Compound  Space group  experiment  Method  Remark  Result
rhombohedral La2MnNiO6  R-3  La2MnNiO6 (double perovskite): ordered moment 3 μB (ceramic, for Mn, neutron diffraction)  mBEEF  -  largest on-site spin moment 2.938 μB
VPdNi  P-6m2  -  PET-OMat-S (machine-learned potential)  without LO-TO splitting  maximum zone-center phonon frequency (no LO-TO splitting) 253 1/cm
Rh3AsP  I212121  -  LDA  -  computed energy band gap 0.00 eV
RuNi4  R-3m  -  r2SCAN  -  density 9.832 g/cm³; mean distance to the closest neighbouring atom 2.476 Å; cell parameter a 2.538 Å; c-axis lattice parameter 30.51 Å; average of the 12 shortest interatomic distances from the Ni site 2.514 Å
NaScH4  Cmcm  -  r2SCAN+D3(BJ)  -  E_f -0.27 eV/atom
L21 VNi2Al  -  -  PBEsol  without LO-TO splitting  maximum zone-center phonon frequency (no LO-TO splitting) 337 1/cm
Sc2Si  P-3m1  -  rVV10  -  E_f -0.11 eV/atom
RbBaSbCl6  P312  -  MS-B86bl  -  cell volume per atom 41.7 Å^3/atom